Q: What does HSE06 give for the yttrium–beryllium complex (Y<sub>Al</sub>–Be<sub>Al</sub>) in AlN (charge 0, spin 1/2, about C1 symmetry, nucleus: N with 1 Be at 1.83 Å, 2 Al at 1.92 to 1.94 Å and 1 Y at 2.19 Å, with the most spin)?
A: The site-projected net spin of p character (PAW sphere) is 0.454 electrons.

Q: What does r2SCAN give for an O atom (bonded to 2 In and 1 Ga; 3.30 Å from the defect) at an O vacancy (charge +2; the missing O was bonded to 3 In and 1 Zn; nearest metals In at 2.2 Å, In at 2.4 Å, Zn at 2.7 Å, In at 2.7 Å and Zn at 2.9 Å) in amorphous In-Ga-Zn oxide (In:Ga:Zn = 3:1:1) (remark: such values missed their lab check; a learned potential made the glass)?
A: The NQCC C_Q for ¹⁷O is 5.47 MHz and the EFG asymmetry parameter η is 0.32.

Q: What does r²SCAN+rVV10 give for hexafluorobutadiene adsorbed on bare wurtzite ZnO(10-10) (molecular adsorption, coverage 0.75 nm⁻²) (remark: a bond of the surface opens)?
A: The net Bader charge of the adsorbate is -0.04 e and the change in vacuum level on adsorption is 0.48 eV.

Task: estimate the HSE06 on r²SCAN geometries result for an In atom (bonded to 5 O at 2.06 to 2.47 Å) in indium gallium oxide (amorphous, 2 In per 1 Ga) (pristine, quenched model 3) (remark: such values missed their lab check, which had only other elements; a learned potential made the glass).
Answer: ¹¹⁵In NMR quadrupolar coupling parameter C_Q 358 MHz

Q: What does r2SCAN give for a pair of substitutional magnesium (replacing ruthenium) and interstitial carbon atoms in Ru in P6<sub>3</sub>/mmc (96-site cell, d<sub>pair</sub> = 4.51 Å, 1 host neighbor in common, CN(C–Ru) = 6)?
A: The minimum C-Ru distance is 1.95 Å.

Task: estimate the RPBE result for zinc on a lattice site (Zn<sub>Fe</sub>) in bcc Fe in Im-3m.
Answer: solute local moment -0.1 Bohr magnetons and defect-induced change in total magnetic moment -1.3 Bohr magnetons

Q: What does rev-vdW-DF2 give for the reaction Ni(iPr-dad)2* → Ni(CH3CH(CH3)NCHCHNC(CH3)CH3)(iPr-dad)* + H* on Ni/Si-terminated NiSi(111) precovered with 3.9 Cl per nm² (1.54 nm² cell, iPr-dad: 1,4-diisopropyl-1,4-diazabutadiene) (remark: this method missed its lab check on clean surfaces' barriers; the layer rearranges into a higher form than its reference, and a lower one may exist; the search may have missed a lower arrangement of the layer; it binds differently on the clean surface)?
A: The change in apparent activation energy relative to the clean surface, both measured from the gas phase is 0.54 eV.

Task: estimate the finite-field PBEsol result for those unreacted O-H bonds that were held in place (5 per cell) around the step O-H* + Si(nPr)Cl3 → O-Si(nPr)Cl2* + HCl on α-cristobalite SiO<sub>2</sub>(101) surface with 4.9 single silanol groups per nm² (1.6 nm² surface cell) (remark: not checked against measurements; each bond is taken as a local mode).
Answer: ΣI_IR of their stretches (before the step, E ∥ surface normal) 35 km/mol